First-principles data

Within r²SCAN+rVV10, one H$_2$ molecule on free-standing monolayer H-phase MoS$_2$ with a seven-atom vacancy of one Mo and its six S neighbours (at the transition state for passing through) (remark: the gas bonds to the opening on its way, and may stay there; the molecule splits and forms again on the way; the molecule can also react with the sheet) is found to have an ω$_{max}$ of the guest (harmonic, fixed sheet) of 4105 cm-1, a 2nd highest harmonic wavenumber of the guest with the sheet frozen of 500 cm-1, a 3rd highest harmonic wavenumber of the guest with the sheet frozen of 437 cm-1, an adsorbate harmonic frequency with the sheet frozen (4th highest mode) of 211 cm-1 and an imaginary frequency along the path in the rigid-sheet approximation of 359 cm-1. one N atom on free-standing monolayer h-BN with a four-atom hole (one N and its three neighbours) whose 6 rim atoms are replaced by O (at the transition state for passing through) was studied in r²SCAN+rVV10 (remark: changing places with one of the sheet's atoms may be far easier), where its ω$_{max}$ of the guest (harmonic, fixed sheet) equals 280 cm-1, its 2nd highest harmonic wavenumber of the guest with the sheet frozen equals 275 cm-1 and its harmonic wavenumber of the guest with the sheet held still, 3rd highest mode, negative if imaginary equals -146 cm-1. Within r²SCAN+rVV10, one Se atom on free-standing graphene with a divacancy whose 4 rim atoms each carry one H (at the transition state for passing through) is found to have an ω$_{max}$ of the guest (harmonic, fixed sheet) of 297 cm-1 and a 2nd highest harmonic wavenumber of the guest with the sheet frozen of 256 cm-1. Within r²SCAN+rVV10, one Si atom on free-standing graphene with a V$_6$ pore whose 6 edge carbons are each capped by one F (at the transition state for passing through) is found to have an ω$_{max}$ of the guest (harmonic, fixed sheet) of 427 cm-1, a 2nd highest harmonic wavenumber of the guest with the sheet frozen of 301 cm-1 and a 3rd highest harmonic wavenumber of the guest with the sheet frozen of 205 cm-1. one Ne atom on free-standing monolayer 1H-MoSe2 with one Se vacancy in the upper face (at the transition state for passing through) was studied in r²SCAN+rVV10 (remark: bonds of the sheet break open; new bonds form within the sheet), where its ω$_{max}$ of the guest (harmonic, fixed sheet) equals 375 cm-1, its 2nd highest harmonic wavenumber of the guest with the sheet frozen equals 201 cm-1 and its imaginary frequency along the path in the rigid-sheet approximation equals 150 cm-1. Within r²SCAN+rVV10, one Si atom on free-standing pristine monolayer h-BN (where it lands) is found to have an ω$_{max}$ of the guest (harmonic, fixed sheet) of 194 cm-1.